Computed values

Compound; Space group; System; Functional; Remark; ²⁹Si Fermi contact term [MHz]; ²⁹Si dipolar hyperfine coupling T (A∥ = a_iso + 2T) [MHz]
diamond cubic Si; -; complex formed by interstitial Cr and substitutional Ga, charge +1, spin 2, about Cs symmetry, nucleus: Si with 4 Si at 2.33 to 2.36 Å, 4.85 Å from the atom with the most spin, mean of 2 alike; PBEsol on HSE06 geometries; the isotropic part lacks core polarization; -6.22; -0.67
β-Si₃N₄; -; Re incorporated on the Si sublattice, charge 0, spin 1/2, about Cs symmetry, nucleus: Si with 4 N at 1.72 to 1.74 Å, 3.31 Å from the atom with the most spin, mean of 2 alike; PBEsol on HSE06 geometries; the isotropic part lacks core polarization; -35.0; -1.94
4H-SiC; P63mc; Mg on Si's site next to Sc on Si's site, 4H polytype, charge -1, spin 1, on the hexagonal site of Si and the quasi-cubic site of Si, about C1 symmetry, nucleus: Si with 4 C at 1.81 to 1.89 Å, 1.81 Å from the atom with the most spin; r2SCAN on HSE06 geometries; "the ground state is unsure; the isotropic part lacks core polarization"; 12.8; 0.25
HfSiO₄; I4₁/amd; complex formed by La incorporated on the Hf sublattice and Al incorporated on the Si sublattice, charge -1, spin 1/2, about C1 symmetry, nucleus: Si with 4 O at 1.62 to 1.64 Å, 2.95 Å from the atom with the most spin; PBEsol on HSE06 geometries; the isotropic part lacks core polarization; 6.49; -0.40
α-quartz SiO₂; P3₂21; Cd incorporated on the Si sublattice, charge -1, spin 1/2, about C1 symmetry, nucleus: Si with 4 O at 1.57 to 1.64 Å, 4.13 Å from the atom with the most spin; HSE06; the isotropic part lacks core polarization; 0.95; -0.29
zinc-blende SiGe; F4̄3m; Co incorporated on the Si sublattice, an ordered alloy, charge -2, spin 3/2, about Td symmetry, nucleus: Si with 4 Ge at 2.39 to 2.40 Å, 7.86 Å from the atom with the most spin, mean of 12 alike; DD-PBE0 on HSE06 geometries; the isotropic part lacks core polarization; -2.06; -0.34
Si2N2O; Cmc21; Cr on Si's site, charge +1, spin 1/2, about C1 symmetry, nucleus: Si with 1 O at 1.61 Å and 3 N at 1.71 to 1.76 Å, 3.07 Å from the atom with the most spin; PBEsol on HSE06 geometries; the isotropic part lacks core polarization; -14.1; -0.99